Calculated properties

Ga2Rh2Ge in No. 164 | vdW-DF3-opt1 | average DOS within approximately ±0.4 eV of the Fermi level 0.530 states/eV per atom
BS2 in P21/c, Ge substituting for B (site 2 of 2), 1 in 8 | mBEEF (remark: doubtful: it includes the strain energy of another functional's geometry) | ΔE_sub 1.89 eV
TiAl in Pmma | MACE-MPA-0 (machine-learned potential) | atomic volume 16.4 Å³ per atom
NiTa4P in No. 124 | HSE06 (remark: doubtful: it includes the strain energy of another functional's geometry) | heat of formation -0.53 eV atom⁻¹
GaIn6P7 in No. 44, neutral P vacancy (V_P) (site 1 of 4), periodic cell with 28 atoms | HSE06 | calculated gap between the highest occupied and lowest unoccupied levels 0.000 eV
A15 PdV3 in No. 223, As substitutional on Pd (As_Pd), 1/8 substitution | SevenNet-0 (machine-learned potential) | ΔE_sub -1.23 eV
Ni2Fe2Mn in No. 123 | HSE06 | net magnetic moment μ 2.31 μB/atom
SnGe5 in No. 4, In substitutional on Ge (In_Ge) (site 5 of 5), 1/20 substitution | HSE06 | calculated max. energy gap near EF 0.226 eV | calculated gap between the highest occupied and lowest unoccupied levels 0.000 eV
Sc4SbBi3 in No. 13, (110) facet, slab thickness = 10.6 Å | r²SCAN+SOC | surface energy σ 0.81 J/m^2
Mo5B2P in No. 69, Ga substitutional on B (Ga_B), 1/8 substitution | HSE06 | average DOS within approximately ±0.4 eV of the Fermi level 0.515 states/eV per atom
Pd3SrSi in No. 129 | r2SCAN | average DOS within approximately ±0.4 eV of the Fermi level 0.378 states/eV per atom
palmierite-type V2Sr3O8, Hf substitutional on vanadium (Hf_V), 1/4 substitution | r2SCAN (remark: doubtful) | ΔE_sub 2.28 eV
AgRh2Y3 in No. 123 | MACE-MPA-0 (machine-learned potential) | heat of formation -0.69 eV atom⁻¹
SnInBr3 in No. 161, (11-20) facet, slab thickness = 8.0 Å | HSE06 | calculated lowest direct bandgap 2.974 eV
InSbF6 in C2/m | PBE0 | calculated max. energy gap near EF 4.864 eV | calculated gap between the highest occupied and lowest unoccupied levels 4.864 eV
IrCoNi2Al4 in I4mm | PET-OMat-S (machine-learned potential) (remark: without LO-TO splitting) | top zone-centre optical mode 369 cm⁻¹